First-principles data

IrCp(CO)2 adsorbed on Ir(111) precovered with 5.0 O per nm² (1.61 nm² cell) was studied in r²SCAN+rVV10//rev-vdW-DF2 (remark: the same calculation in rev-vdW-DF2 missed its lab check on clean surfaces; an adsorbate's ring lies on the surface, and has nearly left its metal), where its ΔE_ads (negative for stable adsorption) equals -3.48 eV and its shift in adsorption energy vs. the clean surface (positive if weaker) equals 0.60 eV.

HCl on Si-terminated NiSi₂(111) with 8.7 Cl atoms per nm² preadsorbed (1.15 nm² cell) was studied in optB88-vdW//rev-vdW-DF2 (remark: the same calculation in rev-vdW-DF2 missed its lab check on clean surfaces; the surface itself rearranges), where its ΔE_ads (negative for stable adsorption) equals -0.22 eV and its shift in adsorption energy vs. the clean surface (positive if weaker) equals 0.01 eV.

Within r²SCAN+rVV10//rev-vdW-DF2, MoI₄ on the (110) surface of molybdenum precovered with 7.1 CH₃ species per nm² (1.12 nm² cell) (remark: the same calculation in rev-vdW-DF2 missed its lab check on clean surfaces; the layer rearranges into a higher form than its reference, and a lower one may exist; an adsorbed state may be short-lived) is found to have a ΔE_ads (negative for stable adsorption) of -1.26 eV.

Within r²SCAN+rVV10//rev-vdW-DF2, atomic I adsorbed on Ru/Si-terminated CsCl-type RuSi(110) precovered with 5.1 I per nm² (0.97 nm² cell) (remark: the same calculation in rev-vdW-DF2 missed its lab check on clean surfaces) is found to have a ΔE_ads (negative for stable adsorption) of -1.94 eV and a shift in adsorption energy vs. the clean surface (positive if weaker) of 0.85 eV.

Al(C₂H₅)₃ adsorbed on the Al/Ni-terminated (110) surface of NiAl at an acetylacetonate precoverage of 1.2 nm⁻² (1.64 nm² cell, acac: acetylacetonate) was studied in r²SCAN+rVV10//rev-vdW-DF2 (remark: the same calculation in rev-vdW-DF2 missed its lab check on clean surfaces), where its ΔE_ads (negative for stable adsorption) equals -1.38 eV.

Within RPBE//rev-vdW-DF2, O2 adsorbed on Ru(10-15) precovered with 1.8 (EtCp) per nm² (1.69 nm² cell) (remark: the same calculation in rev-vdW-DF2 missed its lab check on clean surfaces; an adsorbed state may be short-lived; it may split as it lands) is found to have a ΔE_ads (negative for stable adsorption) of -1.38 eV.

GaEt3 adsorbed on Si(110), with one H on each top Si atom (coverage 0.80 per nm², intact) was studied in HSE06-D3//r²SCAN+rVV10 (remark: not checked against measurements), where its binding energy to the surface (negative if bound) equals -0.71 eV.

SiI₂ on Si-terminated Mo₃Si(110) with 4.4 Cl atoms per nm² preadsorbed (1.35 nm² cell) was studied in RPBE//rev-vdW-DF2 (remark: the same calculation in rev-vdW-DF2 missed its lab check on clean surfaces), where its ΔE_ads (negative for stable adsorption) equals -1.76 eV.

ZrCl₄ adsorbed on an α-cristobalite SiO₂(101) slab carrying 4.9 OCH₃ per nm² (coverage 0.61 per nm², intact) was studied in ωB97M-V//r²SCAN+rVV10 (remark: not checked against measurements; distant slab atoms move, so it may depend on the cell's size), where its binding energy to the surface (negative if bound) equals -1.21 eV.

Ru(chd)(CO)3 adsorbed on Al-terminated RuAl(100) precovered with 6.2 CH3 per nm² (1.61 nm² cell, chd: 1,3-cyclohexadiene) was studied in optB88-vdW//rev-vdW-DF2 (remark: the same calculation in rev-vdW-DF2 missed its lab check on clean surfaces), where its ΔE_ads (negative for stable adsorption) equals -0.89 eV and its shift in adsorption energy vs. the clean surface (positive if weaker) equals 0.52 eV.

Within RPBE//rev-vdW-DF2, N(CH₃)₃ on aluminum-terminated D0₂₃-structured ZrAl₃(110) (remark: the same calculation in rev-vdW-DF2 missed its lab check) is found to have a ΔE_ads (negative for stable adsorption) of -0.39 eV and a ΔEf (vs. CH₄(g), NH₃(g), H₂(g)) of 2.78 eV.

SiH₂I₂ adsorbed on Si-terminated PtSi(011) (axes b < a < c) carrying 5.1 preadsorbed F per nm² (1.58 nm² cell) was studied in r²SCAN+rVV10//rev-vdW-DF2 (remark: the same calculation in rev-vdW-DF2 missed its lab check on clean surfaces; it may split as it lands), where its ΔE_ads (negative for stable adsorption) equals -0.54 eV.

Within r²SCAN+rVV10//rev-vdW-DF2, Cl* on Ni-terminated delta-Ni₂Si(100), axes b < a < c, pre-covered by 7.6 CH₃*/nm² (1.05 nm² cell) (remark: the same calculation in rev-vdW-DF2 missed its lab check on clean surfaces; the layer rearranges into a higher form than its reference, and a lower one may exist; the search may have missed a lower arrangement of the layer) is found to have a ΔE_ads (negative for stable adsorption) of -2.69 eV and a shift in adsorption energy vs. the clean surface (positive if weaker) of 1.00 eV.

NH₂ adsorbed on fluorinated α-Al₂O₃(0001) with 5.1 terminal F and 5.1 bridging F per nm² (coverage 0.73 per nm², intact) was studied in ωB97M-V//r²SCAN+rVV10 (remark: not checked against measurements), where its binding energy to the surface (negative if bound) equals -1.41 eV.

GeH₄ on aminated monoclinic HfO₂(001) bearing 3.8 nm⁻² bridging NH₂ and 3.8 nm⁻² bridging OH (coverage 0.95 per nm², intact) was studied in r²SCAN+rVV10 (remark: not checked against measurements; the surface is metastable, as it has a lower form), where its binding energy to the surface (negative if bound) equals -0.33 eV.

Within r²SCAN+rVV10//rev-vdW-DF2, (CH₃)₂NNH₂ on the (111) surface of rhodium precovered with 3.0 CH₂CHCH₂ species per nm² (1.01 nm² cell) (remark: the same calculation in rev-vdW-DF2 missed its lab check on clean surfaces; the slab's lower magnetic state isn't used) is found to have a ΔE_ads (negative for stable adsorption) of -1.24 eV and a shift in adsorption energy vs. the clean surface (positive if weaker) of 0.75 eV.